Computed values

Within r²SCAN+rVV10, C$_{5}$H$_{9}$GdN$_{2}$O$_{8}$ in C222$_{1}$, #20 is found to have a magnetization M of 0.0 μB/atom. ReBrCl$_{6}$ in C2/c, #15 was studied in r²SCAN+rVV10, where its magnetization M equals 0.0 μB/atom. Zn$_{3}$IrNi$_{2}$ in P$\bar{3}$m1, #164 was studied in r²SCAN, where its avg. Bader vol. (Ni) equals 11.9 Å3, its avg. Bader vol. (Ir) equals 18.4 Å3 and its avg. Bader vol. (Zn) equals 10.6 Å3. Within r²SCAN, GaIrNiV in I$\bar{4}$m2, #119 is found to have a reflectivity at 450 nm of 58 %, a reflectivity at 550 nm of 56 %, a reflectivity at 633 nm of 53 % and a reflectivity at 650 nm of 52 %.